Computed values

When the bond scission of adsorbed CH3NCCH2 that gives CH3N* and CH2C* on the Al-terminated (10-11) surface of Ni2Al3 is calculated with optB88-vdW//rev-vdW-DF2 (remark: not checked against measurements), the reaction energy at infinite separation of the adsorbed species is -0.57 eV.
When a single Ga adatom supported on a WS2 monolayer sheet is calculated with r2SCAN+rVV10 (remark: this method missed its lab check on metal adatoms), the adatom adsorption energy, E_ads = E(slab+atom) − E(slab) − E(atom) is -0.987 eV.
When the formation of one Al adatom and one surface-bound acac ligand from Al(acac) adsorbed on Rh(100) (acac: acetylacetonate) is calculated with RPBE//rev-vdW-DF2 (remark: this method puts whole depositions too far uphill), the reaction energy at infinite separation of the adsorbed species is 0.56 eV.
We ran r2SCAN+rVV10 on wurtzite ZnO with 41.7% Ca on the cation sublattice (stress-free, one quasi-random Zn28Ca20O48 cell, uniform polarization reversal through the layered hexagonal structure) (remark: this method missed its lab check; real films switch at far lower fields) and found that its intrinsic coercive field from max. dE/dP along the path, forward switching is 4.5 MV/cm and its theoretical intrinsic coercivity from the steepest slope of the polarization-reversal path, backward is 7.9 MV/cm.
When a Ga atom (bonded to 4 O at 1.80 to 1.91 Å; 4.6 Å from the defect's centre; 4.5 Å into the amorphous InGaZnO4 from the interface) at an O vacancy with added H (charge +3; 1.6 Å into the amorphous InGaZnO4 from the interface) in a stack of amorphous InGaZnO4 with an amorphous Al2O3 overlayer is calculated with PBEsol ΔSCF on HSE06 geometries (remark: atoms' shifts narrowly missed their lab check; one small model of the interface; includes a wider rearrangement of the stack; an unsure alignment; atoms move off their sites; the passivant doesn't stay bonded at the defect), the XPS binding-energy shift of Ga 2p from the same atom's defect-free value is 0.62 eV, the Ga 2p chemical shift due to initial-state effects, relative to the same atom in the defect-free system is 0.70 eV and the final-state (screening) contribution to the Ga 2p binding energy shift relative to the same atom in the defect-free structure is -0.08 eV.
When scission of Al(CH3)Cl* into AlCl* and CH3* on Al-terminated ZrAl3 (110) in the D0₂₃ (ZrAl3-type) structure is calculated with r2SCAN+rVV10//rev-vdW-DF2 (remark: the same calculation in rev-vdW-DF2 missed its lab check; the top lies below the separated reactants or products), the forward barrier Ea,fwd, referenced to the adsorbed reactant is 0.40 eV.
When an O atom (bonded to 1 In, 1 Ga and 1 Zn; 3.94 Å from the defect) at an O vacancy with two H 2.2 and 4.7 Å away (charge +2; as one H on metal and a hydroxyl; the missing O was bonded to 2 In, 1 Ga and 1 Zn; the metals nearest to the vacant site are Zn at 2.0 Å, Ga at 2.1 Å, In at 2.5 Å, In at 2.9 Å and Ga at 3.2 Å) in amorphous In-Ga-Zn-O (In:Ga:Zn = 1:2:1) is calculated with LAK on r2SCAN geometries (remark: such values missed their lab check; a learned potential made the glass), the NQCC C_Q for ¹⁷O is 4.41 MHz.
We ran r2SCAN+rVV10 on a surface Pd atom (bonded to 9 Pd, and to 2 C of the adsorbate; 0.1 Å above the adsorbate-free surface's top heavy atom; one of 2 alike) beside intact adsorbed pyridine on bare Pd(111) (coverage 0.95 per nm²) and found that its d_min(Pd–Pd) is 2.70 angstrom, its maximum bond distance r_max(Pd–Pd) is 2.95 angstrom and its d(Pd–C_ads) is 2.21 angstrom.
When an F atom (bonded to Si of the surface) of reacted SF4 (split into CH3F3S (with CH3 from the slab, with no bond to the surface) and F (on Si)) on silylated SiO2 (α-cristobalite, (101) face) with 2.4 –OSi(CH₃)₃ and 2.4 residual OH per nm² (coverage 0.61 per nm²) is calculated with HSE06 ΔSCF on r2SCAN+rVV10 geometries (remark: its lab check passed, but had no case like this; one of several forms of this termination; other products may be lower), the BE(F 1s) relative to E_vac of the surface prior to adsorption (single-line experimental calibration) is 691.01 eV.
When the homogeneous gas reaction in which SnH(CH3)3 and SiH4 swap ligands to yield SnH2(CH3)2 and SiH3CH3 is calculated with r2SCAN-D4//ωB97X-D3(BJ) (remark: not checked against measurements), the enthalpic barrier at 298 K from infinitely separated reactants along the singlet reaction path is 242.7 kJ mol⁻¹.
When the gas-phase protolysis Ta(N(CH3)2)5 + N2H4 → Ta(N(CH3)2)4(NH2NH) + HN(CH3)2 is calculated with PW6B95-D3(BJ)//ωB97X-D3(BJ) (remark: the same calculation in ωB97M-V missed its lab check on activation energies), the enthalpic barrier at 298 K from infinitely separated reactants along the singlet reaction path is 22.9 kJ mol⁻¹.
When an O atom (bonded to 1 In and 2 Ga; 2.31 Å from the defect) at an O vacancy (charge +2; the missing O was bonded to 3 In and 1 Ga; nearest metals In at 2.4 Å, Ga at 2.5 Å, In at 2.5 Å, In at 2.6 Å and Ga at 3.3 Å) in a-InGaO (In:Ga = 2:1) is calculated with LAK on r2SCAN geometries (remark: such values missed their lab check; a learned potential made the glass; includes a lasting rearrangement of the glass; the sign means little, as η is near 1), the NQCC C_Q for ¹⁷O is -3.63 MHz.
When the reaction AlH(CH3)2* → AlH(CH3)* + CH3* on Al-terminated RuAl(100) precovered with 1.9 tmm per nm² (1.07 nm² cell, tmm: trimethylenemethane) is calculated with r2SCAN+rVV10//rev-vdW-DF2 (remark: the same calculation in rev-vdW-DF2 missed its lab check on clean surfaces' barriers), the forward barrier Ea,fwd, referenced to the adsorbed reactant is 1.21 eV, the Ea,rev (from separately adsorbed products) is 0.75 eV, the ETS relative to the gas-phase reactant is -1.04 eV and the TS energy shift, covered minus clean surface, gas-referenced is 0.38 eV.
We ran ωB97M-V//ωB97X-D3(BJ) on the gas-phase dissociative electron attachment e⁻ + Zr(NCO)(NMe2)3 → Zr(NMe2)3⁻ + NCO (remark: not checked against measurements) and found that its thermodynamic threshold (T = 0 K) is 5.38 eV.
We ran r2SCAN+rVV10 on zb-GaN:Be,Hf with Be on 8.33% and Hf on 8.33% of cation sites (stress-free, one quasi-random Ga40Be4Hf4N48 cell) and found that its cell volume divided by the number of cation sites is 22.59 Å^3.
We ran r2SCAN on r2SCAN+rVV10 geometries on a surface O atom (bonded to H and Zn, and to Zn of the adsorbate; donating an H bond to O; 0.6 Å above the adsorbate-free surface's top heavy atom; one of 2 alike) beside reacted ZnEt2 (split into C2H5Zn (on O) and C2H5 (on Zn)) on ZnO(0001) (wurtzite, hydroxylated, 5.6 bridging OH/nm²) (coverage 0.92 per nm²) (remark: the slab has an unscreened polarization field; other products may be lower) and found that its ground-state Bader charge of O is -1.31 e, its final-state Bader charge of O, including the core-hole charge is -0.83 e and its full span of initial-state O 1s XPS shifts within the set of like atoms (highest − lowest) is 0.12 eV.
We ran PBEsol (partly with r2SCAN force constants) + T-matrix and Boltzmann transport on Ir on Si's site in zinc-blende GeSi (space group F-43m) (ordered model, charge +1, no free-carrier scattering, 1e20 defects/cm³) (remark: the same calculation in r2SCAN missed its lab check on dopants that give free carriers; from a small supercell, whose images affect the defect strongly; the real, disordered material conducts heat much less well) and found that its κL (300 K, boundary MFP 20 nm) is 7.11 W/m·K, its κL (300 K, boundary MFP 100 nm) is 13.7 W/m·K and its κL (300 K, boundary MFP 1000 nm) is 21.3 W/m·K.
When the reaction SiHOCH(CH3)2* → CH3CH(CH3)O* + SiH* on Si/Ti-terminated Ti5Si3(0001) is calculated with r2SCAN+rVV10//rev-vdW-DF2 (remark: not checked against measurements; run without spin, with rev-vdW-DF2's change with spin added; the program warned about an electronic state), the reaction energy at infinite separation of the adsorbed species is -1.04 eV.
We ran PBEsol on the band of the Sn-O stretch of O bonded to Hf and two Sn (mixed with the skeletal bend at Hf bonded to three Cl and three O; skeletal bend at Sn bonded to six O; one mode per cell) at the reacting site after the step HfCl4 → HfCl3* + Cl* on adsorbate-free rutile SnO2(110) (1.3 nm² cell) (remark: not checked against measurements; the product may have lower forms; less sure, as it couples to atoms that were held; rough, from few k-points) and found that its in-plane infrared intensity Ix + Iy per cell is 8.1 km/mol.
We ran r2SCAN+rVV10 on a single Nb adatom on monolayer h-BN and found that its closest N separation at the energetically most favourable adsorption site is 2.34 angstrom, its vertical distance above the outermost atom of the clean surface, at the minimum-energy site is 2.43 angstrom, its Bader charge in the ground-state adsorption site is 0.22 e and its adatom local spin magnetic moment, magnitude, by Hirshfeld analysis at the energetically most favourable site is 4.31 Bohr magnetons.
When amorphous W2C with one W atom replaced by Li (mean over sites) is calculated with RPBE on r2SCAN geometries (remark: not checked against measurements; a learned potential made the glass; only 2 sites gave a value; sites were chosen for an easy hop of the host's atom), the binding energy to a neighboring W vacancy (positive = attractive) is -0.47 eV.
We ran rev-vdW-DF2 on the band of the symmetric Si-C stretch of CH3 bonded to Si (one mode per cell) at the reacting site after the step SiMe3(NMe2) → SiMe3* + NMe2* on adsorbate-free Al(111) (1.1 nm² cell) (remark: the product may have lower forms) and found that its mean bond length ⟨r⟩ of the stretching bonds is 1.896 angstrom.
When the wet chemical oxidation of the Cd-Se bond in CdSe (cluster model Cd(OH)(H2O)2-SeH) by aqueous Br2 (3 further explicit waters, etchant at 1 mol/L, multistep oxidation) is calculated with LC-ωPBE-D3(BJ)/SMD//B3LYP-D4 (remark: this method missed its lab check; includes the metal's uptake of water; the metal may hold too few waters), the Gibbs free energy of association of the separated reactants into the reactant complex at 25 °C is 7.7 kJ mol⁻¹, the ΔG_rel of the 2nd intermediate vs. free reactants (intact bond, cleaved oxidant, only water or nothing newly bound to the metal), 25 °C is -88.6 kJ mol⁻¹, the Gibbs energy of the third intermediate relative to the separated reactants (with the bond whole and no new group other than water on the metal after the oxidant has split, 25 °C) is -93.6 kJ/mol, the Gibbs energy of the Cd–Br bond-forming transition state TS4 referenced to infinitely separated reactants at 25 °C is -90.5 kJ mol⁻¹, the Gibbs energy of the fourth intermediate relative to the separated reactants (with the bond whole and a new group other than water on the metal after the oxidant has split, 25 °C) is -108.7 kJ/mol and the ΔG(separated reactants → product complex) at 25 °C is -166.8 kJ mol⁻¹.
We ran PBEsol ΔSCF on r2SCAN+rVV10 geometries on a C atom (bonded to 3 H and C; one of 2 alike) of intact adsorbed ZnEt2 on hydroxylated MgO(111), with 13.1 bridging OH per nm² (coverage 1.09 per nm²) (remark: not checked against measurements) and found that its C 1s BE shift relative to C bonded to 3 H and C in isolated gas-phase DEZ is -2.46 eV.
When zinc blende ZnO with Na on 25% of the cation sites and Al on 25% of the cation sites (stress-free, one quasi-random Zn24Na12Al12O48 cell) is calculated with LDA (remark: not checked against measurements), the a-axis lattice parameter is 4.527 angstrom.
We ran RPBE at r2SCAN's lattice on the H–C complex (H_i–C_As) in CuAu-type GaInAs2 (In and Ga in alternate (001) planes (the real alloy is mostly random), charge 0, Cs symmetry, local vibrational mode: the 2nd highest of 6, a bend or wag of H across its bond to C) (remark: the structure may be metastable in r2SCAN) and found that its ω_harm (64-site cell, 1 k-point) is 812 cm⁻¹.
When the homogeneous gas reaction in which ScBr3 and SiH2Cl2 swap ligands to yield ScHBr2 and SiHBrCl2 is calculated with ωB97X-D3(BJ), the singlet TS entropy with respect to the isolated reactants (step 1 of 2, 298 K, 1 bar) is -177.3 J/(mol K) and the zero-point part of the activation enthalpy with respect to the separated reactants in step 1 of the 2-step singlet mechanism is 3.9 kJ mol⁻¹.
When Be-doped rock-salt SrO (1 Be replacing Sr in 16 formula units) (stress-free, space group R3m, pseudocubic axes a ≤ b ≤ c, single domain at 0 K and fixed strain) is calculated with r2SCAN+rVV10 with PBEsol's Born charges and ε∞ (remark: this method missed its lab check), the minimum principal static relative permittivity is 15.0, the median eigenvalue of the static permittivity tensor εs is 15.7 and the largest principal static dielectric constant is 15.7.
We ran r2SCAN on amorphous Ir45Ta55 with one Ta atom replaced by Hf (mean over sites) (remark: a learned potential made the glass) and found that its net Bader charge of Hf is 1.29 e, its VB(Hf) is 12.9 Å^3, its magnetic moment of Hf is 0 Bohr magnetons and its NN distance around Hf is 2.64 angstrom.
When the reaction Al-O + H2O → Al-OH + H-O of one molecule with one Al-O bond in amorphous LaAlO3 (at one 1.71 Å bond picked for a low transition state, with the attacked Al bonded to 4 O, and the leaving O to 1 Al and 2 La at angles of 128° and 130° to the bond) is calculated with PBE0-D3(BJ) on r2SCAN+rVV10 geometries (remark: the same calculation in r2SCAN+rVV10 missed its lab check on reaction energies; a learned potential made the glass; other bonds change too; the search is unsure in glasses with a metal; the attacked bond doesn't fully break; includes a lasting rearrangement of the glass), the E(product) − E(empty glass) − E(free molecule) is -0.84 eV.
When a single Ti atom adsorbed at a close-packed step of Nb(110) is calculated with transition-state theory on r2SCAN+rVV10 with PBEsol's prefactor (remark: this method missed its lab check on barriers; functionals disagree on its spin; the slab's magnetism may be an artefact; the prefactor is assumed, and may be tenfold off), the exchange rate per path for step descent at 25 °C is 940 s⁻¹, the exchange rate per path for step descent at 100 °C is 67000 s⁻¹, the exchange rate per path for step descent at 250 °C is 8.7e+06 s⁻¹ and the exchange rate per path for step descent at 400 °C is 1.3e+08 s⁻¹.
We ran r2SCAN on vacancy-mediated Na diffusion in Ti2AlC (titanium aluminum carbide) (space group P63/mmc) (on Al's site, paired with a vacancy of Al) (remark: not checked against measurements; a structure wasn't relaxed in its final electronic state; activation energies built on it missed their lab check) and found that its barrier to migration parallel to the (001) plane is 0.85 eV and its energy of the highest solute–vacancy exchange transition state above the lowest-energy solute–vacancy pair is 0.39 eV.